Computed values

At the HSE06 level, the C_O-Sn_Si complex in α-quartz SiO2 (charge -1, spin 1/2, about C1 symmetry, nucleus: O with 2 Si at 1.60 to 1.61 Å, 3.22 Å from the atom with the most spin) shows an isotropic ¹⁷O HFCC of -4.51 MHz, a ¹⁷O dipolar hyperfine coupling T (A∥ = a_iso + 2T) of -1.02 MHz, a ¹⁷O quadrupolar coupling constant CQ of -5.43 MHz, an asymmetry of the EFG tensor of 0.20, a Voronoi spin population of the atom of 0.010 electrons and a s-projected spin magnetization within the atom's PAW sphere of 0.001 electrons. At the HSE06 level, C_O in baddeleyite-type HfO2 (charge +1, spin 1/2, on the O site with 3 Hf at a mean 2.08 Å, about C1 symmetry, nucleus: O with 3 Hf at 2.04 to 2.10 Å, 2.76 Å from the atom with the most spin) shows an isotropic ¹⁷O HFCC of -11.3 MHz, a ¹⁷O dipolar hyperfine coupling T (A∥ = a_iso + 2T) of -4.40 MHz, a Voronoi spin population of the atom of 0.028 electrons, a s-projected spin magnetization within the atom's PAW sphere of 0.001 electrons and a PAW-sphere p spin population of the atom of 0.020 electrons.